Calculated properties

gaseous Ir(Me-amd)(CO)2, name: dicarbonyl(N,N'-dimethylacetamidinato)iridium by ωB97X-D3(BJ) => Hirshfeld charge on the Ir atom 0.06 e, Hirshfeld charge on the N,N'-dimethylacetamidinato ligand -0.01 e, Hirshfeld charge on each carbonyl ligand -0.03 e
gaseous IrH2Cl⁺, doublet, cation of: chlorodihydridoiridium by ωB97X-D3(BJ) => Hirshfeld charge on the Ir atom 0.66 e, Hirshfeld charge on each H atom 0.09 e, Hirshfeld charge on the Cl atom 0.17 e, Hirshfeld spin population on the Ir atom 0.72, Hirshfeld spin population on each H atom 0.00, Hirshfeld spin population on the Cl atom 0.28
gaseous Ir(NMe2)2⁻, singlet, anion of: bis(dimethylamido)iridium by ωB97X-D3(BJ) => Hirshfeld charge on the Ir atom -0.31 e, Hirshfeld charge on each dimethylamido ligand -0.35 e
gaseous Ir(O)H⁻, doublet, anion of: hydridooxoiridium by ωB97X-D3(BJ) => Hirshfeld charge on the Ir atom -0.41 e, Hirshfeld charge on the O atom -0.44 e, Hirshfeld charge on the H atom -0.15 e, Hirshfeld spin population on the Ir atom 0.72, Hirshfeld spin population on the O atom 0.28, Hirshfeld spin population on the H atom 0.00
gaseous Ir(cod), name: (1,5-cyclooctadiene)iridium by ωB97X-D3(BJ) => Hirshfeld charge on the Ir atom 0.12 e, Hirshfeld charge on the 1,5-cyclooctadiene ligand -0.12 e, Hirshfeld spin population on the Ir atom 0.83, Hirshfeld spin population on the 1,5-cyclooctadiene ligand 0.17
gaseous IrCp(SMe2)⁺, doublet, cation of: (cyclopentadienyl)(dimethyl sulfide)iridium by ωB97X-D3(BJ) => Hirshfeld charge on the Ir atom 0.21 e, Hirshfeld charge on the cyclopentadienyl ligand 0.36 e, Hirshfeld charge on the dimethyl sulfide ligand 0.43 e, Hirshfeld spin population on the Ir atom 0.69, Hirshfeld spin population on the cyclopentadienyl ligand 0.24, Hirshfeld spin population on the dimethyl sulfide ligand 0.08
gaseous IrCp(OH2)⁺, doublet, cation of: aqua(cyclopentadienyl)iridium by ωB97X-D3(BJ) => Hirshfeld charge on the Ir atom 0.26 e, Hirshfeld charge on the cyclopentadienyl ligand 0.41 e, Hirshfeld charge on the aqua ligand 0.33 e, Hirshfeld spin population on the Ir atom 0.76, Hirshfeld spin population on the cyclopentadienyl ligand 0.22, Hirshfeld spin population on the aqua ligand 0.03
gaseous Ir(NH3)⁺, triplet, cation of: ammineiridium by ωB97X-D3(BJ) => Hirshfeld charge on the Ir atom 0.54 e, Hirshfeld charge on the ammine ligand 0.46 e, Hirshfeld spin population on the Ir atom 1.97, Hirshfeld spin population on the ammine ligand 0.03